Computed values

compound  space group  case  method  remark  result
Pd4Zn2SnGe  P4/mmm  Ni substituting for Zn (8-fold site), 1 in 8  DFT (PBEsol)  -  mean density of states in a window of roughly ±0.4 eV centred on E_F 0.427 states/eV per atom
ThPt2B2C(1 0 0) slab  I4/mmm, tetragonal  7.6 Å thick film  r2SCAN meta-GGA  -  vacuum work function 4.41 eV
CdI2  -  sheet  GAM  -  electron affinity χ 3.70 eV
Si2N2O  Cmc21, orthorhombic  -  GW (G0W0 from r²SCAN)  -  theoretical maximum bandgap in the neighbourhood of the Fermi energy 7.366 eV; theoretical highest occupied to lowest unoccupied eigenvalue gap 7.366 eV
Nb4CuSi  P4/mcc, tetragonal  silver substitutional on copper, site fraction 1/8  DFT-LDA  -  mean density of states in a window of roughly ±0.4 eV centred on E_F 0.893 states/eV per atom
Tl2PdHg2Cl8  C2/m, monoclinic  -  r²SCANh  -  theoretical maximum bandgap in the neighbourhood of the Fermi energy 2.722 eV; theoretical highest occupied to lowest unoccupied eigenvalue gap 2.722 eV
Ru4Co5Ir3  C2  -  TM  doubtful: it includes the strain energy of another functional's geometry  formation enthalpy 0.09 eV/atom
AgGaSO  I212121  -  r2SCAN meta-GGA  -  formation enthalpy -0.98 eV/atom